| Formula | Symmetry | Case | Theory | Remark | Result |
|---|---|---|---|---|---|
| TiCl4 adsorbed on AlN(0001), with NH2 on three in four of the top Al atoms and NH3 on the rest | - | coverage 1.00 per nm², intact | r2SCAN+rVV10 | the slab has an unscreened polarization field | shortest adsorbate-surface Cl(ads)···H(surf) contact (non-bonded) 2.76 Å; largest Ti-Cl bond length change upon adsorption 0.011 Å |
| Ru segregated to the Σ11 (113)[1$\bar{1}$0] symmetric tilt GB in face-centred cubic Rh | - | substituted for Rh, areal solute concentration 8.35 atoms/nm² | LAK + Landauer transport | the same calculation in r2SCAN missed its lab check on pure metals' clean boundaries; the solute hardly binds there; the solute's site lies off the boundary plane; may not be converged | impurity-induced excess boundary resistance (resistance × area) 0.088 fΩ m²; RA 0.274 fΩ m²; ⟨R⟩, average electron reflection probability 39.5 %; Landauer G/A 1.442 ×10¹⁵ S/m² |
| free-standing HfO$_2$ slab (parent phase: polar orthorhombic Pca21, orientation: (010), cation layers: 6) | - | c as the polar axis, uptake of 1 HF per surface in a 26 Å² cell | HSE06 on r2SCAN+rVV10 geometries | not checked against measurements; sensitive to the arrangement of H | absolute vacuum-level difference between the two surfaces 0.00 eV; ionisation energy minus that of the adsorbate-free film (taken from the bulk valence band edge, mean of both sides) 0.51 eV |
| V_O defect in the interface region of a-Al$_2$O$_3$ on a-InGaZn$_4$O$_7$ | - | a-Al$_2$O$_3$ side, 0.2 Å from interface 1, local coordination 1 Al + 1 Ga + 2 Zn | TASK | one site in one model; one charge is only metastable; a nearby site is lower; a lower state of another sort isn't counted; not converged with the cell's size; a lower structure may be missing; the same calculation in HSE06 missed its lab check | (+2/+1) charge transition level above the VBM of amorphous InGaZn$_4$O$_7$ 2.36 eV |
| TaSi$_2$(10$\bar{1}$2) slab with one Cl atom substituted at the Ta site 3.3 Å below its Si-terminated surface | - | Cl shifts off the site during geometry optimization | r2SCAN+rVV10 on rescaled rev-vdW-DF2 geometries | the same calculation in rev-vdW-DF2 missed its lab check on pure metals; a host atom moved far off its site; metastable, as a structure with a displaced host atom lies over 1 eV lower | formation energy of substitutional Cl on the Ta site relative to HCl(g) − 1/2 H$_2$(g) and Ta(s) 5.61 eV; ΔE$_{seg}$ (this site minus the equivalent site at 4.2 Å depth) -0.41 eV |
| gaseous silicon difluoride (SiF2) | - | Si atom (bonded to 2 F), isolated molecule | PBEsol ΔSCF on r2SCAN+rVV10 geometries | - | Si 2p3/2 binding energy (referenced to the vacuum level, calibrated to one measured line) 110.19 eV; Si 2p3/2 BE shift from Si with 4 bonded H neighbors in SiH$_4$ vapor 3.09 eV |
| gaseous Mo(CO)(PF3) | - | name: carbonyl(trifluorophosphine)molybdenum | ωB97M-V//ωB97X-D3(BJ) | a ground state's spin is unsure | Mo 4d contribution to the orbital from which the electron is removed in vertical ionisation 74 %; O 2p contribution to the orbital from which the electron is removed in vertical ionisation 8 %; P 3p contribution to the orbital from which the electron is removed in vertical ionisation 6 %; C 2p contribution to the orbital from which the electron is removed in vertical ionisation 6 %; hole-orbital RMS radius (vertical ionisation) 1.6 Å |
| fivefold site of ScF$_3$(100) | - | ligand transfer F* + AlCl(CH3)2 → CH3* + AlFCl(CH3), which hands CH3 to a top Sc atom (originally bonded to 5 F), surface area of 1.62 nm² per cell | transition-state theory on r2SCAN+rVV10 | this method missed its lab check on barriers; a higher saddle may lie on the way; a lower path may exist; the barrier may be largely the molecule's release from another site; the products lie above the transition state | log10 of the surface reaction rate constant in s⁻¹ at 150 °C, from the adsorbed state 2.7; log10 of the surface reaction rate constant in s⁻¹ at 250 °C, from the adsorbed state 4.3; log10 of the surface reaction rate constant in s⁻¹ at 350 °C, from the adsorbed state 5.4 |
| O monovacancy close to the am-Al$_2$O$_3$/beta-Ga$_2$O$_3$($\bar{2}$01) heterointerface | - | 5.4 Å into the amorphous Al2O3 from interface 2, at a site bonded to 3 Al, Fermi level at the VBM of β-Ga2O3, against O2 molecules | HISS | one site in one model; not checked against measurements | ΔE$_f$, charge state 0 6.33 eV |
| non-crystalline Si$_3$N$_4$ with 4.3 surface NH$_2$ and 4.3 surface NH per square nanometer | - | reaction N-H* + Ru(PhEt)(Et-chd) → N-Ru(Et-chd)(PhEt·H)* (Ru(PhEt)(Et-chd) = (1-ethyl-1,4-cyclohexadiene)(ethylbenzene)ruthenium), A = 1.16 nm² per cell | r2SCAN+rVV10 | this method missed its lab check on barriers; a lower path may exist; crowded by its periodic images; its edge-sharing tetrahedra may be unusually reactive; one patch of a glass that a learned potential made; the reference surface relaxed to a lower form; the slab has a lower form | apparent activation energy relative to the separated reactants 0.96 eV |
| Ni diffusion along the Σ7 (321)[-111] symmetric tilt grain boundary in bcc W | - | - | RPBE | the same calculation in r2SCAN missed its lab check | E$_m$(Ni_i) along [$\bar{1}$11], interstitial or interstitialcy 0.40 eV; E$_m$(Ni_i) along [1$\bar{4}$5], interstitial or interstitialcy 3.66 eV |
| SrTl2 | P63/mmc | r2SCAN structure | PBEsol + Boltzmann transport with a constant mean free path | the same calculation in r2SCAN missed its lab check | ordinary R$_H$ at 295 K (H ∥ a, low-field limit, negative if electron-like) -24.0 ×10⁻¹⁰ m³/C; ordinary Hall coefficient R$_0$ in the low-field limit (T = 295 K, H ∥ c, negative for electrons) -11.6 ×10⁻¹⁰ m³/C; orientationally averaged weak-field ordinary Hall coefficient at 295 K -19.9 ×10⁻¹⁰ m³/C |
| CH3O adsorbed on Ru(0001) precovered with 11.8 O per nm² | - | 1.02 nm² cell | rev-vdW-DF2 | this method missed its lab check on clean surfaces | formation energy (gas-phase references: CH$_4$, H$_2$O, H$_2$) 0.99 eV; adsorption energy penalty vs. the clean surface (positive = weaker binding) 0.65 eV |
| amorphous indium gallium zinc oxide (In:Ga:Zn = 1:2:1 in atomic ratio) with interstitial oxygen | - | at a site where it rests at charge 0 as a peroxide ion, with O bonded to In at 2.11 Å, Zn at 2.11 Å, and O bonded to Ga at 1.85 Å, In at 2.32 Å | HISS | a learned potential made the glass; not checked against measurements, and a related check on crystals missed; a single hole may be bound too weakly; one site in one model | effective Hubbard correlation energy U of the defect -0.65 eV |
| indium gallium oxide (amorphous, 3 In per 1 Ga) | - | Ga atom (bonded to 4 O; 3.82 Å from the defect) at an O vacancy holding one H (charge -1; as H on metal; the missing O was bonded to 4 In; nearest metals Ga at 1.6 Å, In at 2.2 Å, In at 2.3 Å, In at 2.6 Å and In at 3.7 Å) | DFT (r2SCAN) | such values missed their lab check; a learned potential made the glass; it may ionize in a larger cell; metals trap two of the electrons, and in HSE06 such forms are almost never as stable as charge +1 | ⁷¹Ga QCC (C_Q) 25.1 MHz; electric field gradient asymmetry parameter 0.47 |
| removal of one bromine atom from an isolated TaCl$_3$Br molecule to leave TaCl$_3$ | - | - | B2GP-PLYP-D3(BJ)//ωB97X-D3(BJ) | not checked against measurements; a ground state's spin is unsure | bond dissociation energy at 0 K 3.78 eV |
| Mo(CO)6 on an a-InGaZnO4 surface with an OH density of 6.9 nm⁻² | - | not dissociated, surface concentration 0.86E14 cm-2 | r2SCAN+rVV10 | one small patch, and a learned potential made the glass; the surface is metastable, as it has a lower form | net charge of the adsorbed species by Bader partitioning -0.03 e; shift in the local vacuum level above the surface upon adsorption 0.19 eV |
| Si(111), with one H on each top Si atom | - | F atom (in HF, which has no bond to the surface; bonded to H; donating an H bond to F) of reacted XeF2 (split into Xe (with no bond to the surface), F (on Si) and HF (with H from the slab, with no bond to the surface)), coverage 0.87 per nm² | r2SCAN on r2SCAN+rVV10 geometries | other products may be lower | ground-state partial charge on F from Bader analysis -0.82 e; Bader charge on F in the core-hole state, including the charge of the hole -0.02 e; change in adsorbate Bader electron population from the ground state to the core-hole state (overestimates electron transfer) 0.09 |
| hydroxylated monoclinic ZrO$_2$($\bar{1}$11) with 4.5 bridging OH nm⁻² | - | reaction Ru(tmm)(CO)3 → Ru(tmm)(CO)2* + CO (Ru(tmm)(CO)3 = tricarbonyl(trimethylenemethane)ruthenium) at a full inhibitor layer of butylphosphonic acid (bound by BuPO3H2 + OH* → PC4H10O3* + H2O; 4.5 per nm²), less one molecule per cell,, cell footprint 1.33 nm², gas pressure set to 10 Pa | transition-state theory on rev-vdW-DF2//r2SCAN+rVV10 | not checked against measurements; a surface atom is drawn up, over an unknown barrier; from a constrained structure, not a true saddle; the final products' energy is unknown; the reference layer relaxed to a lower form; with estimated vibrations | log10(r$_{net}$ / s⁻¹) per site at 150 °C, competing reactions neglected -72.8; log10(r$_{net}$ / s⁻¹) per site at 250 °C, competing reactions neglected -59.1; log10(r$_{net}$ / s⁻¹) per site at 350 °C, competing reactions neglected -49.7 |
| the reaction 3 MoO2Cl2(g) + 4 H2(g) → Mo(s) + 2 MoOCl3(g) + 4 H2O(g) | - | - | r2SCAN+rVV10//rev-vdW-DF2 | this method missed its lab check, putting depositions too far uphill | ΔE$_{rxn}$ (electronic) 0.01 eV; Gibbs free energy of reaction at 200 °C and 1 bar partial pressure of each gas 0.80 eV; Gibbs free energy of reaction at 300 °C and 1 bar partial pressure of each gas 0.82 eV; Gibbs free energy of reaction at 400 °C and 1 bar partial pressure of each gas 0.84 eV |
| gas-phase reaction Sr(iPrCp)2 → Sr(iPrCp) + iPrCp | - | - | a collision-limit estimate on PBE0-D3(BJ) | not checked against measurements | maximum possible log10 k∞ at 200 °C, k∞ in s⁻¹ -18.9; maximum possible log10 k∞ at 300 °C, k∞ in s⁻¹ -11.9; maximum possible log10 k∞ at 400 °C, k∞ in s⁻¹ -7.0 |
| (111)-oriented CoSi$_2$ with a bare surface ending in the atomic planes Si, Co, Si | - | surface Co atom (bonded to 7 Si, and to Si of the adsorbate; 0.4 Å below the adsorbate-free surface's top heavy atom) beside reacted SiMe2Cl2 (split into C2H6ClSi (on Co) and Cl (on Co and Si)), 0.91 nm⁻² coverage | r2SCAN+rVV10 | other products may be lower | Co-Si bond length (min) 2.20 Å; longest Co–Si bond 2.48 Å; length of the Co-Si bond to the adsorbed species 2.39 Å |
| amorphous indium gallium zinc oxide with an atomic ratio of In:Ga:Zn = 2:2:1 | - | Ga atom (bonded to 5 O; 3.00 Å from the defect) at interstitial H (charge -1; as H on metal; nearest metals Ga at 1.7 Å, Zn at 1.8 Å, Zn at 2.7 Å, Ga at 3.0 Å and Ga at 3.1 Å) | LAK on r2SCAN geometries | such values missed their lab check; a learned potential made the glass; usually not the lowest form at this charge; the sign means little, as η is near 1 | ⁷¹Ga QCC (C_Q) 14.4 MHz |
| β-Ga$_2$O$_3$ | - | point defect Cu$_{Ga}$, octahedral Ga site, neutral, 2 unpaired electrons, 1e20 defects/cm³, 300 K, relaxation-time approximation | r2SCAN + T-matrix and Boltzmann transport | this method missed its lab check; leaves out scattering by the defect's spin or reorientation | frequency up to which the spectral thermal conductivity integrates to 50% of κ$_{lat}$ 2.3 THz; phonon MFP at 50% thermal conductivity accumulation 82 nm |